* intermetallic TaWIr₆ [P4/mmm]: LDA mean density of states in a window of roughly ±0.2 eV centred on EF 0.418 states/eV per atom
* Li₂HgSnSeTe₃ [Cm], uniaxial strain ε = +2.4% along [010]: HSE06 unit-cell edge length a 8.793 Å, unit-cell edge length b 9.171 Å, lattice constant c 7.576 Å, crystal density 5.274 g cm⁻³, average nearest-neighbor distance 2.648 Å, shortest Se–X distance (X in the first shell) 2.537 Å
* Zn₃SSeTe [Cm], shear strain of +3.38% between the [001] and [010] directions: r2SCAN+D3(BJ)-ATM lowest optical phonon frequency at Γ (imaginary shown as negative) 62.59 cm-1, average ε∞ 6.639, polarization-averaged long-wavelength refractive index 2.577
* intermetallic Ba₂CoGa [R3m]: r2SCAN lowest optical phonon frequency at Γ (imaginary shown as negative) 31.33 cm-1
* epsilon1-Cu₃Ge [Pmmn], (001) plane strained biaxially by +1.5%: r2SCAN lowest optical phonon frequency at Γ (imaginary shown as negative) 100.9 cm-1
* intermetallic Zr₂Au₃ [P4/nmm]: PBEsol formation energy per atom -0.62 eV per atom
* Mg₂Cd₂Zn₂SO₅ [C2]: PBEsol formation energy per atom -1.49 eV per atom
* intermetallic YNi₃Ag₂ [P6/mmm]: PBEsol elastic constant C33 271.3 GPa, elastic constant C44 50.85 GPa, Poisson's ratio (Voigt–Reuss–Hill average) 0.310, longitudinal wave velocity of the polycrystalline aggregate 5.061 km/s, speed of sound (shear waves, polycrystal) 2.658 km/s, θD from elastic constants 354.8 K
* intermetallic LaAu₂Sn₂ [I4/mmm]: PBEsol V/N 23.9 Å^3/atom
* Mg₃Pb₃Se₅Te [P3m1]: HSE06 computed VBM–CBM gap 1.48 eV
* VPt₂Se₄Te₂ [C2/m]: rev-vdW-DF2 computed VBM–CBM gap 0.00 eV
* Y₂O₂S [P3̄m1], lattice fixed to that of Bi₂O₂S: HSE06+BSE n_BSE(589 nm) 2.280 [experimental value: unstrained Y2O2S (P-3m1): refractive index 2.15]